First-principles data

We ran r2SCAN+rVV10 on GeCl₄ on am-SiO₂ with a surface OH concentration of 4.1×10¹⁴ cm⁻² (molecular adsorption, coverage 0.69 nm⁻²) (remark: one small patch, and a learned potential made the glass; the surface is metastable, as it has a lower form) and found that its shortest H···Cl hydrogen-bond distance (surface O-H donor) is 2.42 Å and its largest Ge-Cl bond length change upon adsorption is 0.026 Å.